First-principles data

With r²SCAN, we obtain for MoMn2P12 in C2/c a Mo rms displacement from equilibrium along a, ⟨u_a²⟩^(1/2), at 298 K of 0.047 Å, a b-axis RMS displacement of Mo at 298 K of 0.047 Å, a Mo c-axis RMS displacement at 298 K of 0.049 Å, a Mn rms displacement from equilibrium along a, ⟨u_a²⟩^(1/2), at 298 K of 0.048 Å, a b-axis RMS displacement of Mn at 298 K of 0.048 Å and a Mn c-axis RMS displacement at 298 K of 0.048 Å. With r²SCAN, we obtain for Sr4Ti3IrO12 in P4/m an O c-axis RMS displacement at 298 K of 0.089 Å and a √⟨u_⊥c²⟩ of O at 298 K of 0.086 Å. Calculations on TlCuZrS3 in Cmcm with r²SCAN yield a Zr rms displacement from equilibrium along a, ⟨u_a²⟩^(1/2), at 298 K of 0.084 Å, a b-axis RMS displacement of Zr at 298 K of 0.109 Å, a Zr c-axis RMS displacement at 298 K of 0.092 Å, a S rms displacement from equilibrium along a, ⟨u_a²⟩^(1/2), at 298 K of 0.092 Å, a b-axis RMS displacement of S at 298 K of 0.103 Å and a S c-axis RMS displacement at 298 K of 0.092 Å. With r²SCAN, we obtain for Nd3NiAlS7 in P6_3 a S c-axis RMS displacement at 298 K of 0.092 Å and a √⟨u_⊥c²⟩ of S at 298 K of 0.092 Å. Calculations on ZnNiFe4O8 in R3m with r2SCAN+U yield an O c-axis RMS displacement at 298 K of 0.071 Å and a √⟨u_⊥c²⟩ of O at 298 K of 0.071 Å. With r2SCAN+rVV10, we obtain for AgCu2NbSe4 in P-42m an Ag c-axis RMS displacement at 298 K of 0.101 Å, a √⟨u_⊥c²⟩ of Ag at 298 K of 0.168 Å, a Cu c-axis RMS displacement at 298 K of 0.145 Å, a √⟨u_⊥c²⟩ of Cu at 298 K of 0.116 Å, a Nb c-axis RMS displacement at 298 K of 0.093 Å and a √⟨u_⊥c²⟩ of Nb at 298 K of 0.086 Å. With r²SCAN, we obtain for KIn(SeO3)2 in Pnma a K rms displacement from equilibrium along a, ⟨u_a²⟩^(1/2), at 298 K of 0.122 Å, a b-axis RMS displacement of K at 298 K of 0.113 Å, a K c-axis RMS displacement at 298 K of 0.133 Å, an In rms displacement from equilibrium along a, ⟨u_a²⟩^(1/2), at 298 K of 0.096 Å, a b-axis RMS displacement of In at 298 K of 0.079 Å and an In c-axis RMS displacement at 298 K of 0.091 Å. Calculations on Ag3GeP7 in P2_1/m with r²SCAN yield a P rms displacement from equilibrium along a, ⟨u_a²⟩^(1/2), at 298 K of 0.086 Å, a b-axis RMS displacement of P at 298 K of 0.083 Å and a P c-axis RMS displacement at 298 K of 0.089 Å. Calculations on Mg3SeS2 in Cc with r²SCAN yield a S rms displacement from equilibrium along a, ⟨u_a²⟩^(1/2), at 298 K of 0.106 Å, a b-axis RMS displacement of S at 298 K of 0.106 Å and a S c-axis RMS displacement at 298 K of 0.109 Å. Calculations on CsNdHgSe3 in Cmcm with r2SCAN+rVV10 yield a Cs rms displacement from equilibrium along a, ⟨u_a²⟩^(1/2), at 298 K of 0.144 Å, a b-axis RMS displacement of Cs at 298 K of 0.134 Å, a Cs c-axis RMS displacement at 298 K of 0.187 Å, a Nd rms displacement from equilibrium along a, ⟨u_a²⟩^(1/2), at 298 K of 0.096 Å, a b-axis RMS displacement of Nd at 298 K of 0.131 Å and a Nd c-axis RMS displacement at 298 K of 0.101 Å. With r²SCAN, we obtain for TiRhSn in Cm a Sn rms displacement from equilibrium along a, ⟨u_a²⟩^(1/2), at 298 K of 0.073 Å, a b-axis RMS displacement of Sn at 298 K of 0.068 Å and a Sn c-axis RMS displacement at 298 K of 0.078 Å. With r²SCAN, we obtain for Y2B3C2 in Cmmm an Y rms displacement from equilibrium along a, ⟨u_a²⟩^(1/2), at 298 K of 0.063 Å, a b-axis RMS displacement of Y at 298 K of 0.066 Å, an Y c-axis RMS displacement at 298 K of 0.064 Å, a B rms displacement from equilibrium along a, ⟨u_a²⟩^(1/2), at 298 K of 0.080 Å, a b-axis RMS displacement of B at 298 K of 0.061 Å and a B c-axis RMS displacement at 298 K of 0.084 Å.